[B3LYP-D4/C-PCM with no outer waters] [MoF(OH)5]²⁻(aq), octahedrally coordinated, triplet spin state: Mo–F bond length = 2.043 angstrom, minimum Mo–OH bond distance = 1.981 angstrom, maximum Mo–OH bond distance = 2.087 angstrom
[B3LYP-D4/C-PCM with no outer waters] uncharged aqueous species [MoOF4(HF)], singlet with a distorted octahedral ligand arrangement: Mo–F bond length = 1.862 angstrom, bond length from Mo to HF = 2.510 Å, molybdenum–oxo bond distance = 1.647 angstrom